Within r2SCAN with HSE06 band edges, W on Ga's site in luzonite Ga3AlAs4 (P-43m) (an ordered alloy, in the growth that favours it most, with chemical potentials relative to the elements of 0 eV for W and -0.75 eV for Ga) (remark: not converged with the cell's size; not checked against measurements) is found to have a defect formation energy of the +2 charge state for E_F at the valence band edge of 2.17 eV.